Simulation summary

crystal & space group & case & theory & remark & result & observed \\
\hline
aluminum nitride (AlN) & - & Li_{Al}-C_{N} pair, in its lowest form at each charge & r²SCAN & the pair may not be bound; not checked against measurements & (2-/3-) CTL above the VBM 3.56 eV; pressure coefficient of the (-2/-3) charge transition level with respect to the valence band edge 13 meV/GPa; pressure coefficient of the energy separation from the (-2/-3) level up to the CBM 29 meV/GPa & - \\
cubic yttria & - & P_{O} center & r2SCAN with HSE06 band edges & the host's gap may be too narrow; this method missed its lab check & (1+/1-) CTL above the VBM 3.41 eV; (1+/1-) CTL below the CBM 2.24 eV & - \\
Bi on W's site in free-standing monolayer 2H-WSe2 & - & - & r2SCAN+rVV10 + SOC & such values missed their lab check & (1+/0) CTL above the VBM -0.14 eV; donor ionization energy (1+/0) 1.55 eV; CTL (+1/0) w.r.t. vacuum -5.23 eV; acceptor ionization energy (0/1-) 0.69 eV; (0/1-) CTL below the CBM 0.73 eV; CTL (0/-1) w.r.t. vacuum -4.40 eV & - \\
rhombohedral antimony(III) telluride & - & O_{i} center & DD-RSH-CAM & an unsure finite-size correction; a lower state may be missing; spin-orbit coupling matters here, and is left out; a charge may not be stable; this method missed its lab check & (0/2-) CTL above the VBM 0.01 eV; (0/2-) CTL below the CBM 0.27 eV & - \\
4H-SiC & P63mc & P on C's site next to interstitial H, in its lowest form at each charge & HSE06 & the pair may not be bound; not checked against measurements & (2+/0) CTL above the VBM 1.12 eV; pressure coefficient of the (+2/0) charge transition level with respect to the valence band edge -1 meV/GPa; pressure coefficient of the energy separation from the (+2/0) level up to the CBM 3 meV/GPa & - \\
baddeleyite-type hafnia & - & Li_{Hf} center & DD-RSH-CAM & - & (1-/3-) CTL above the VBM 2.40 eV; (1-/3-) CTL below the CBM 4.38 eV & - \\
wurtzite cadmium sulphide & - & As_{S} center & HSE06 & not checked against measurements & (3+/1+) CTL above the VBM 0.48 eV; (3+/1+) CTL below the CBM 1.75 eV; (1+/0) CTL above the VBM 0.54 eV; donor ionization energy (1+/0) 1.68 eV; acceptor ionization energy (0/1-) 1.01 eV; (0/1-) CTL below the CBM 1.22 eV & CdS (P63mc): defect level above the valence band 750 meV, or 0.75 eV (for As, acceptor), defect level above the valence band 1 eV (for As, acceptor, anion site) \\
C on Se's site in free-standing monolayer MoSSe (Janus 2H) & - & - & r2SCAN+rVV10 & such values missed their lab check & acceptor ionization energy (0/1-) 1.23 eV; (0/1-) CTL below the CBM 0.44 eV; CTL (0/-1) w.r.t. vacuum -4.65 eV & - \\
corundum (aluminum oxide) & - & Br_{O} center & DD-RSH-CAM & a lower state may be missing; the carriers may be the host's own; a charge may not be stable; the host's gap may be too wide; this method missed its lab check & (3+/1+) CTL above the VBM 1.75 eV; (3+/1+) CTL below the CBM 8.23 eV & - \\
vanadium on B's site in free-standing monolayer h-BN & - & - & rev-vdW-DF2 & such values missed their lab check & (1+/0) CTL above the VBM 0.75 eV; CTL (+1/0) w.r.t. vacuum -5.23 eV; acceptor ionization energy (0/1-) 3.62 eV; CTL (0/-1) w.r.t. vacuum -2.35 eV & - \\
Al7ScN8 & #8 & Ag_{Sc} center, an ordered alloy & r2SCAN with HSE06 band edges + a polaron self-interaction correction & less sure for a partly filled d or f shell; the host's gap may be too narrow & (1-/2-) CTL above the VBM 2.99 eV; (1-/2-) CTL below the CBM 2.35 eV & - \\
tetragonal zirconium dioxide & - & Co_{i} center & r2SCAN with HSE06 band edges & a lower state may be missing; less sure for a partly filled d or f shell; the host's gap may be too narrow & (1+/0) CTL above the VBM 4.90 eV; donor ionization energy (1+/0) 0.80 eV; acceptor ionization energy (0/1-) 5.17 eV; (0/1-) CTL below the CBM 0.54 eV & - \\